Simulation summary

Zn2SiO4 [I-42d], neutral Si vacancy, 28-atom cell
functional: PBEsol
total magnetization of the cell: 4 Bohr magnetons
largest atomic spin magnetic moment: 0.663 Bohr magnetons

ordered WS1.25Se0.75 [P3m1], substitutional N on the S site (NS) (site 4 of 5), 1 in every 15 substituted
functional: PBE+D3(BJ)
remark: doubtful
total magnetization of the cell: 0.241 Bohr magnetons
largest atomic spin magnetic moment: 0.044 Bohr magnetons